## Mo(110) (clean surface), reaction MoO2Cl2 → MoO2Cl* + Cl* at a full inhibitor layer of benzenethiol (bound by PhSH → C6H5S* + ½ H2; 2.0 per nm²), surface cell area 1.54 nm², p = 10 Pa
transition-state theory on optB88-vdW//r2SCAN+rVV10 results
remark: not checked against measurements; the inhibitors move aside, over an unknown barrier; with estimated vibrations
log10 of the net rate per site in s⁻¹, ignoring competing reactions (250 °C): 4.2
log10 of the net rate per site in s⁻¹, ignoring competing reactions (400 °C): 4.1
log10 of the net rate per site in s⁻¹, ignoring competing reactions (550 °C): 2.4

## bare NiSi(010), in the setting Pnma, whose b is the shortest axis, reaction HfCp(NMe2)3 → Hf(C5H5)(NMe2)2* + NMe2* (with further changes of bonds; HfCp(NMe2)3 = (cyclopentadienyl)tris(dimethylamido)hafnium), 1.13 nm² cell
rev-vdW-DF2//r2SCAN+rVV10 results
remark: not checked against measurements; other bonds change too; the slab has a lower form
reaction energy (from the separated reactants to the adsorbed products): -1.78 eV

## W(110) with a (2×1) overlayer of 0.5 ML O in threefold hollow sites, MoOCl4 adsorbed, surface cell area 1.13 nm², p = 10 Pa
transition-state theory on optB88-vdW//r2SCAN+rVV10 results
remark: not checked against measurements; a structure isn't fully relaxed; includes a rearrangement of the surface
log10 of the equilibrium fractional coverage by the intact molecule, ignoring reactions (250 °C): 0.0

## model ruthenium native oxide, disordered RuO2 on Ru(0001), OH density 3.8 per nm², reaction Ru(EtCp)2 → C14H17Ru* + H* (by C-H scission; Ru(EtCp)2 = bis(ethylcyclopentadienyl)ruthenium) at a full inhibitor layer of butanethiol (bound by BuSH + OH* → C4H9S* + H2O; 3.8 per nm²), less one molecule per cell,, surface cell area 1.57 nm², p = 10 Pa
transition-state theory on r2SCAN+rVV10 results
remark: not checked against measurements; an unconfirmed saddle; its electronic state is in doubt; one patch of a glass that a learned potential made; the reference layer relaxed to a lower form; with estimated vibrations
Arrhenius activation energy of the reaction from the adsorbed state (250 °C): 2.10 eV
log10 of the prefactor of the reaction from the adsorbed state in s⁻¹ (250 °C): 13.5
log10 of the rate constant of the reaction from the adsorbed state in s⁻¹ (250 °C): -6.7
log10 of the reverse rate constant in s⁻¹ (250 °C): 11.7
log10 of the forward rate per site in s⁻¹, ignoring the reverse reaction (250 °C): -13.1

## bare Cu(111) versus 4H-SiC(0001), with one OH on each top Si atom, initial uptake of tetrakis(tert-butoxo)hafnium with no inhibitor, precursor pressure of 10 Pa
transition-state theory on r2SCAN+rVV10 (no better than guessing on published processes) results
remark: this method missed its lab check on sticking probabilities; first steps on ideal surfaces, not a film's selectivity; this approach missed its lab check on selectivity
log10 of the uptake rate on Cu(111) over that on hydroxylated SiC (150 °C): 6.6
log10 of the uptake rate on Cu(111) over that on hydroxylated SiC (250 °C): 6.5

## OH-covered wurtzite CoO(0001) (5.7 bridging OH/nm²) as a model for the native oxide on Co, reaction O-H* + Hf(NMe2)4 → O-Hf(NMe2)3* + HNMe2 (Hf(NMe2)4 = tetrakis(dimethylamido)hafnium) at a full inhibitor layer of bis(dimethylamino)dimethylsilane (bound by SiMe2(NMe2)2 + H* → SiC4H12N* + C2H7N; 2.8 per nm²), surface cell area 1.40 nm²
rev-vdW-DF2//r2SCAN+rVV10 results
remark: not checked against measurements; from a constrained structure, not a true saddle; this method nearly closes the oxide's gap
transition-state energy (relative to the separated reactants): 5.25 eV
activation barrier (from the adsorbed state): 5.82 eV

## clean (100)-oriented TiN surface, reaction MoO2(acac)2 → C10H13MoO6* + H* (by C-H scission, on the surface's metal atoms; MoO2(acac)2 = bis(acetylacetonato)dioxomolybdenum) at a full inhibitor layer of aniline (bound by aniline → C6H6N* + ½ H2; 4.5 per nm²), less one molecule per cell,, surface cell area 1.78 nm², p = 10 Pa
transition-state theory on rev-vdW-DF2//r2SCAN+rVV10 results
remark: not checked against measurements; assumes that the H is carried off; from a constrained structure, not a true saddle; its electronic state is in doubt; other bonds change too; with estimated vibrations
log10 of the net rate per site in s⁻¹, ignoring competing reactions (150 °C): -8.8
log10 of the net rate per site in s⁻¹, ignoring competing reactions (250 °C): -8.2
log10 of the net rate per site in s⁻¹, ignoring competing reactions (350 °C): -7.8

## Si(100)-(2×1):H with one H per dimer atom, reaction MoO2(acac)2 → MoC10H14O5* + O* (MoO2(acac)2 = bis(acetylacetonato)dioxomolybdenum), surface cell area 2.36 nm²
optB88-vdW//r2SCAN+rVV10 results
remark: r2SCAN+rVV10 missed its lab check on barriers
activation barrier (from the adsorbed state): 0.59 eV
transition-state energy (relative to the separated reactants): -0.42 eV